Relaxed structures from a DFT study of O on P's site at the P core of the 90° Shockley partial in InP (F-43m)

They can include metastable forms and reference structures, such as a clean host or a free molecule. Learned potentials proposed many of the starting structures, and made any amorphous part.

The defect in the dipole's cell (In288OP287, net moment 1 μB), relaxed in r2SCAN:
576
Lattice="20.4103 -20.5032 0.021 22.9027 20.5032 -0.0398 0 0 16.707" pbc="T T T"
P 11.417 -10.667 0.022
P 21.14 -7.263 0.003
P 28.308 -7.267 -0.001
In 8.951 -6.365 0.015
In 23.549 -6.399 0.002
In 30.705 -6.44 0.021
P 8.849 -3.81 0.013
P 23.706 -3.838 -0.001
In 33.313 -3.162 0.042
In 3.952 -2.978 0.004
In 18.936 -2.983 -0.002
In 26.115 -2.962 -0.005
P 19.366 -0.449 -0.008
In 1.099 0.425 -0.001
In 8.183 0.408 0.033
P 22.072 2.99 -0.01
In 17.375 3.908 -0.005
In 24.489 3.865 -0.011
P 24.599 6.42 -0.005
P 31.881 6.363 0.041
P 17.438 6.454 0.003
In 19.832 7.283 -0.005
In 27.02 7.266 0.002
In 34.307 7.252 -0.006
P 12.644 9.806 -0.017
P 19.84 9.834 0.002
P 27.053 9.827 -0.006
In 15.02 10.679 0.006
In 22.236 10.693 -0.01
In 29.473 10.685 0.007
P 29.439 13.248 -0.016
P 22.178 13.25 -0.017
In 17.382 14.024 -0.003
In 24.583 14.105 -0.023
P 3.525 -0.44 0.062
In 31.86 3.786 0.118
P 14.973 13.248 0.054
In 14.546 0.597 0.195
P 33.954 -0.662 0.876
In 12.054 0.599 1.461
P 36.01 -0.627 1.747
P 12.755 -3.717 1.928
In 12.674 -6.295 2.03
P 30.056 -0.502 2.006
In 25.388 0.445 1.998
In 40.832 0.444 2.031
P 11.425 3.044 2.01
In 6.753 3.895 2.03
In 13.786 3.949 2.044
In 9.063 7.28 2.029
P 20.79 16.644 2.028
In 23.189 17.508 2.035
P 22.826 20.056 2.04
P 17.617 -17.51 2.083
In 20.03 -16.65 2.09
P 19.911 -14.096 2.091
P 27.081 -14.061 2.065
In 15.03 -13.268 2.095
In 22.319 -13.242 2.089
P 15.037 -10.688 2.092
P 22.288 -10.684 2.087
P 29.447 -10.681 2.077
In 31.855 -9.899 2.09
In 10.216 -9.762 2.116
In 17.465 -9.824 2.094
In 24.689 -9.821 2.087
P 31.845 -7.362 2.093
P 17.52 -7.256 2.099
P 24.729 -7.264 2.085
P 10.232 -7.175 2.102
In 19.947 -6.403 2.093
In 27.13 -6.419 2.083
P 27.282 -3.863 2.061
P 5.213 -3.815 2.103
P 20.107 -3.841 2.099
In 36.493 -3.145 2.116
In 22.533 -2.968 2.084
In 29.696 -3.046 2.059
In 7.64 -2.914 2.139
In 15.284 -2.926 2.059
P 15.908 -0.438 2.117
P 22.949 -0.426 2.062
In 4.777 0.429 2.128
In 18.28 0.429 2.109
P 4.389 2.976 2.069
P 18.506 2.988 2.082
P 25.708 2.993 2.066
In 35.544 3.709 2.067
In 28.163 3.823 2.076
In 20.899 3.854 2.084
P 35.509 6.31 2.065
P 21.004 6.412 2.085
P 28.243 6.391 2.084
P 13.838 6.485 2.077
In 30.676 7.241 2.135
In 16.236 7.289 2.083
In 23.405 7.279 2.086
P 16.227 9.842 2.092
P 23.435 9.839 2.082
P 30.706 9.822 2.097
In 18.628 10.664 2.088
In 25.846 10.698 2.082
P 18.577 13.217 2.091
P 25.808 13.26 2.07
In 20.962 14.09 2.07
In 28.225 14.128 2.075
In 34.22 -6.522 2.226
P 7.232 -0.375 2.25
P 33.039 2.863 2.238
P 34.135 -3.99 2.315
In 32.371 0.382 2.631
P 12.318 -0.416 3.853
In 28.841 0.42 4.043
In 37.091 0.433 3.991
In 26.127 -2.992 4.149
In 11.643 -2.882 4.087
P 26.455 -0.442 4.132
P 39.563 -0.439 4.056
In 1.125 0.431 4.145
P 14.921 2.978 4.117
P 36.847 2.974 4.145
P 7.873 3.103 4.14
In 39.287 3.839 4.127
In 10.264 3.937 4.11
P 10.254 6.48 4.119
P 24.414 16.649 4.129
In 19.627 17.524 4.128
P 21.222 -17.521 4.177
In 23.624 -16.663 4.181
P 16.277 -14.104 4.178
P 23.504 -14.108 4.178
In 25.899 -13.254 4.171
In 18.698 -13.246 4.178
P 11.422 -10.683 4.193
P 18.679 -10.686 4.176
P 25.853 -10.701 4.174
In 28.249 -9.875 4.169
In 13.836 -9.767 4.171
In 21.094 -9.83 4.175
P 21.147 -7.27 4.174
P 28.249 -7.333 4.175
P 13.863 -7.182 4.151
In 30.661 -6.597 4.187
In 16.315 -6.363 4.183
In 23.553 -6.402 4.171
In 9.029 -6.235 4.194
P 30.652 -4.074 4.162
P 37.693 -3.907 4.206
P 16.439 -3.799 4.191
P 23.714 -3.846 4.163
P 9.06 -3.629 4.199
In 3.921 -2.992 4.178
In 18.909 -2.962 4.183
P 3.529 -0.448 4.171
P 19.364 -0.429 4.238
In 14.715 0.404 4.192
In 21.796 0.437 4.182
P 29.361 2.941 4.184
P 22.088 2.989 4.168
In 17.307 3.842 4.159
In 24.505 3.856 4.16
P 31.883 6.34 4.24
P 17.399 6.405 4.17
P 24.615 6.419 4.167
In 34.311 7.231 4.16
In 12.65 7.288 4.168
In 19.799 7.251 4.17
In 27.035 7.28 4.169
P 12.638 9.827 4.174
P 19.821 9.808 4.172
P 27.078 9.85 4.166
In 15.044 10.619 4.206
In 22.217 10.679 4.167
In 29.501 10.733 4.177
P 22.166 13.238 4.158
P 29.506 13.315 4.159
In 17.388 14.042 4.188
In 24.569 14.095 4.154
In 31.857 3.756 4.325
P 15.02 13.159 4.261
In 32.94 -3.127 4.45
In 8.355 0.585 4.381
P 32.263 -0.644 5.118
In 10.841 0.587 5.651
P 30.188 -0.633 5.955
P 36.127 -0.502 6.134
In 40.819 0.433 6.145
In 29.6 -3.126 6.24
P 11.429 3.037 6.174
In 28.136 3.848 6.248
In 13.819 3.857 6.222
P 13.832 6.415 6.237
In 9.063 7.273 6.22
P 25.795 13.244 6.242
In 20.967 14.094 6.246
In 28.211 14.107 6.239
P 20.823 16.653 6.222
In 23.213 17.521 6.225
P 22.846 20.071 6.192
P 17.597 -17.518 6.26
In 20.016 -16.662 6.265
P 19.901 -14.104 6.269
P 27.079 -14.068 6.274
In 22.311 -13.251 6.268
In 15.073 -13.222 6.267
P 15.055 -10.655 6.256
P 22.278 -10.692 6.267
P 29.448 -10.683 6.26
In 31.851 -9.88 6.288
In 10.218 -9.769 6.28
In 17.483 -9.812 6.263
In 24.676 -9.83 6.26
P 17.536 -7.252 6.256
P 24.711 -7.276 6.264
P 31.844 -7.34 6.299
P 10.231 -7.181 6.277
In 27.114 -6.451 6.266
In 19.961 -6.401 6.262
In 12.672 -6.298 6.263
P 27.207 -3.897 6.264
P 5.185 -3.844 6.261
P 20.126 -3.845 6.256
P 12.742 -3.714 6.269
In 22.557 -2.978 6.259
In 36.498 -3.049 6.278
In 7.601 -2.922 6.263
In 15.251 -2.909 6.3
P 6.984 -0.434 6.314
P 22.965 -0.438 6.266
In 4.615 0.421 6.296
In 18.12 0.44 6.309
In 25.372 0.454 6.253
P 4.377 2.98 6.256
P 18.478 2.989 6.255
P 25.695 3 6.256
In 20.887 3.842 6.25
In 35.636 3.842 6.279
In 6.752 3.884 6.256
P 20.995 6.404 6.258
P 28.236 6.409 6.264
P 35.557 6.403 6.254
In 16.226 7.249 6.268
In 23.399 7.269 6.252
In 30.669 7.258 6.306
P 16.236 9.799 6.293
P 23.427 9.83 6.254
P 30.703 9.834 6.269
In 18.63 10.646 6.263
In 25.84 10.684 6.252
P 18.589 13.197 6.262
In 34.232 -6.523 6.365
P 15.66 -0.371 6.417
P 33.219 2.932 6.432
P 34.181 -3.981 6.478
In 33.846 0.456 6.817
P 10.572 -0.435 8.029
In 29.148 0.425 8.208
In 37.362 0.405 8.167
In 25.892 -13.204 8.346
P 25.872 -10.654 8.35
In 28.275 -9.822 8.346
P 13.897 -7.228 8.327
In 16.338 -6.393 8.349
P 37.689 -3.936 8.35
P 16.492 -3.839 8.344
In 18.939 -2.982 8.348
In 11.267 -2.903 8.259
P 39.744 -0.456 8.276
P 19.368 -0.446 8.344
P 26.659 -0.434 8.27
In 21.773 0.441 8.331
P 36.875 2.935 8.349
P 7.93 2.98 8.322
P 22.072 2.991 8.342
P 29.397 2.969 8.318
P 14.999 3.111 8.335
In 10.291 3.892 8.274
In 24.49 3.864 8.34
In 39.289 3.852 8.324
P 10.252 6.44 8.3
P 24.599 6.42 8.346
In 12.653 7.247 8.325
In 34.308 7.249 8.348
In 19.828 7.284 8.349
P 12.646 9.79 8.337
P 27.052 9.826 8.346
In 22.232 10.696 8.345
P 29.437 13.247 8.336
P 22.176 13.254 8.339
In 17.388 14.021 8.345
In 24.581 14.107 8.332
P 24.433 16.662 8.322
In 19.632 17.492 8.323
P 21.213 -17.523 8.357
In 23.611 -16.66 8.361
P 16.28 -14.092 8.361
P 23.508 -14.1 8.357
In 18.701 -13.237 8.36
P 11.418 -10.67 8.376
P 18.677 -10.676 8.358
In 13.844 -9.799 8.351
In 21.093 -9.822 8.356
P 21.144 -7.26 8.357
P 28.305 -7.268 8.356
In 8.949 -6.366 8.368
In 23.554 -6.397 8.355
In 30.704 -6.436 8.377
P 30.79 -3.871 8.371
P 8.846 -3.811 8.366
P 23.723 -3.837 8.357
In 3.947 -2.98 8.362
In 26.138 -2.965 8.359
P 3.524 -0.442 8.42
In 1.099 0.425 8.357
In 8.181 0.404 8.387
In 17.373 3.911 8.351
P 31.887 6.351 8.394
P 17.434 6.457 8.362
In 27.02 7.264 8.353
P 19.836 9.835 8.357
In 15.038 10.628 8.383
In 29.472 10.684 8.358
P 15.002 13.176 8.436
In 14.544 0.597 8.549
In 31.873 3.768 8.474
In 33.187 -3.092 8.664
P 33.938 -0.625 9.256
In 12.053 0.598 9.816
P 36.011 -0.646 10.087
P 12.755 -3.717 10.28
P 17.618 -17.511 10.444
In 20.031 -16.65 10.448
P 19.912 -14.096 10.446
P 27.081 -14.061 10.419
In 22.319 -13.241 10.444
P 15.038 -10.687 10.446
P 22.288 -10.683 10.442
P 29.448 -10.68 10.429
In 31.857 -9.898 10.437
In 17.465 -9.823 10.448
In 24.689 -9.821 10.443
P 31.847 -7.361 10.447
P 24.728 -7.264 10.442
In 19.948 -6.402 10.446
In 27.128 -6.42 10.44
In 12.674 -6.295 10.382
P 27.277 -3.863 10.449
P 20.107 -3.841 10.449
In 22.533 -2.967 10.432
In 15.284 -2.926 10.411
P 30.081 -0.505 10.38
P 22.955 -0.426 10.414
In 25.398 0.445 10.351
In 40.833 0.443 10.395
P 4.389 2.976 10.422
P 11.424 3.043 10.366
P 18.505 2.988 10.436
P 25.71 2.993 10.417
In 35.541 3.712 10.442
In 28.165 3.82 10.429
In 6.754 3.895 10.383
In 13.786 3.947 10.401
In 20.899 3.855 10.437
P 35.51 6.312 10.424
P 21.004 6.412 10.439
P 28.244 6.389 10.436
P 13.838 6.483 10.436
In 9.064 7.28 10.381
In 23.404 7.28 10.437
P 23.435 9.84 10.434
P 30.706 9.822 10.447
In 18.63 10.663 10.448
In 25.846 10.698 10.434
P 18.581 13.215 10.446
P 25.807 13.26 10.424
In 20.964 14.09 10.431
In 28.225 14.128 10.429
P 20.794 16.644 10.435
In 23.192 17.508 10.413
P 22.827 20.056 10.401
In 15.03 -13.267 10.451
In 10.216 -9.761 10.467
P 17.521 -7.256 10.452
P 10.231 -7.175 10.454
P 5.213 -3.815 10.459
In 36.51 -3.162 10.453
In 29.688 -3.046 10.489
In 7.64 -2.914 10.494
P 15.907 -0.438 10.47
In 4.778 0.429 10.483
In 18.28 0.429 10.46
In 30.677 7.24 10.482
In 16.239 7.283 10.453
P 16.232 9.834 10.482
In 34.227 -6.535 10.57
P 7.232 -0.375 10.606
P 33.04 2.86 10.612
P 34.167 -4.004 10.809
In 32.391 0.374 11.055
P 12.319 -0.416 12.208
In 11.645 -2.882 12.44
P 39.538 -0.442 12.41
In 28.853 0.418 12.406
In 37.049 0.388 12.351
P 21.227 -17.52 12.533
In 23.628 -16.66 12.536
P 16.272 -14.113 12.533
P 23.508 -14.106 12.532
In 18.693 -13.251 12.531
In 25.903 -13.25 12.526
P 11.421 -10.678 12.547
P 18.676 -10.69 12.53
P 25.859 -10.697 12.529
In 28.256 -9.871 12.524
In 13.835 -9.766 12.525
In 21.091 -9.832 12.529
P 21.143 -7.272 12.528
P 28.253 -7.329 12.53
P 13.863 -7.181 12.504
In 30.659 -6.589 12.538
In 16.314 -6.363 12.536
In 23.548 -6.402 12.525
In 9.03 -6.235 12.546
P 16.437 -3.799 12.543
P 23.696 -3.846 12.52
In 3.927 -2.99 12.537
In 18.906 -2.962 12.532
In 26.101 -2.985 12.513
P 3.532 -0.446 12.528
P 26.461 -0.439 12.489
In 1.128 0.432 12.503
In 14.716 0.403 12.547
In 21.795 0.437 12.531
P 29.357 2.943 12.542
P 36.841 2.941 12.511
P 14.922 2.977 12.473
P 22.088 2.989 12.519
P 7.875 3.109 12.494
In 17.309 3.838 12.516
In 39.277 3.827 12.484
In 10.266 3.944 12.465
In 24.505 3.857 12.51
P 17.404 6.399 12.535
P 24.616 6.42 12.518
P 10.258 6.488 12.473
In 34.31 7.238 12.514
In 12.653 7.298 12.523
In 19.802 7.25 12.526
In 27.035 7.28 12.519
P 12.642 9.841 12.526
P 19.825 9.807 12.53
P 27.079 9.85 12.517
In 22.221 10.676 12.523
In 29.502 10.734 12.527
P 22.169 13.234 12.515
P 29.507 13.316 12.511
In 17.391 14.043 12.536
In 24.572 14.093 12.51
P 24.422 16.648 12.497
In 19.571 17.521 12.517
P 30.745 -4.072 12.562
P 37.618 -3.911 12.605
P 9.063 -3.629 12.551
P 19.364 -0.43 12.588
P 31.879 6.353 12.594
In 15.038 10.654 12.582
P 15.008 13.208 12.642
In 8.357 0.589 12.734
In 31.846 3.774 12.675
In 33.073 -3.208 13.036
P 32.278 -0.703 13.557
In 10.844 0.591 14.005
P 30.179 -0.652 14.329
P 36.041 -0.567 14.481
In 40.808 0.429 14.492
P 11.431 3.041 14.528
P 22.838 20.072 14.543
P 17.599 -17.522 14.612
In 20.017 -16.663 14.618
P 19.9 -14.106 14.622
P 27.093 -14.053 14.627
In 22.31 -13.252 14.621
In 15.072 -13.223 14.621
P 15.054 -10.656 14.609
P 22.277 -10.693 14.621
P 29.478 -10.649 14.613
In 10.218 -9.765 14.634
In 17.481 -9.814 14.617
In 24.676 -9.832 14.613
In 31.885 -9.825 14.638
P 17.533 -7.254 14.61
P 24.707 -7.278 14.617
P 31.891 -7.266 14.645
P 10.232 -7.178 14.631
In 27.108 -6.454 14.62
In 19.957 -6.402 14.615
In 12.672 -6.298 14.617
P 27.193 -3.902 14.614
P 5.194 -3.844 14.615
P 20.114 -3.846 14.61
P 12.743 -3.713 14.623
In 29.585 -3.149 14.586
In 36.263 -3.141 14.643
In 22.539 -2.976 14.613
In 7.608 -2.92 14.617
P 22.958 -0.437 14.617
In 4.621 0.428 14.649
In 25.364 0.459 14.602
P 4.386 2.987 14.61
P 18.482 2.983 14.609
P 25.691 3.004 14.609
In 20.889 3.84 14.603
In 35.634 3.847 14.628
In 6.761 3.896 14.61
In 13.82 3.862 14.575
In 28.129 3.854 14.602
P 13.834 6.42 14.591
P 20.999 6.402 14.612
P 28.233 6.414 14.617
P 35.556 6.406 14.606
In 9.078 7.3 14.573
In 16.225 7.258 14.624
In 23.403 7.267 14.605
P 23.432 9.827 14.608
P 30.701 9.841 14.623
In 18.633 10.65 14.619
In 25.844 10.682 14.605
P 18.585 13.201 14.619
P 25.8 13.242 14.596
In 20.965 14.088 14.601
In 28.215 14.106 14.593
P 20.809 16.646 14.578
In 23.201 17.522 14.579
In 34.245 -6.314 14.71
In 15.251 -2.91 14.654
P 6.989 -0.432 14.668
In 18.122 0.436 14.662
In 30.664 7.267 14.66
P 16.236 9.811 14.651
O 34.225 -4.051 14.777
P 15.661 -0.373 14.77
P 33.209 2.961 14.783
In 33.82 0.503 15.211
P 10.573 -0.433 16.382
In 37.335 0.362 16.495
In 11.269 -2.902 16.613
P 39.728 -0.459 16.621
P 26.639 -0.433 16.621
In 29.124 0.428 16.55
In 10.293 3.9 16.626
In 19.566 17.489 16.641
P 21.216 -17.523 16.708
In 23.614 -16.659 16.713
P 16.275 -14.101 16.712
P 23.511 -14.099 16.709
In 18.696 -13.242 16.713
In 25.895 -13.202 16.699
P 18.674 -10.68 16.711
P 25.876 -10.652 16.701
In 13.844 -9.799 16.705
In 21.09 -9.824 16.709
In 28.281 -9.821 16.697
P 13.896 -7.229 16.681
In 16.337 -6.394 16.703
P 30.858 -3.882 16.663
P 37.595 -3.936 16.675
P 16.489 -3.84 16.699
In 21.771 0.441 16.685
P 36.869 2.907 16.683
P 7.933 2.985 16.675
P 29.388 2.972 16.669
P 15.001 3.111 16.688
In 39.28 3.84 16.671
P 10.255 6.449 16.653
In 12.655 7.26 16.675
P 24.439 16.661 16.665
